SevenNet-l3i5 (machine-learned potential) gives a neutral Al vacancy (site 2 of 3) in GaAlN2 [P3m1] (48-atom cell, from the pure elements) a formation enthalpy of 8.74 eV.